First-principles data

PET-OMAD-S (machine-learned potential) run on MgZnPbSnTe4 [P2/m] (remark: doubtful: the cell and its end members may not have kept one structure) finished: energy of mixing ΔE_mix (reference states: Mg2PbSnTe4 and Zn2PbSnTe4, both in space group P2/m) = 4.923 meV atom⁻¹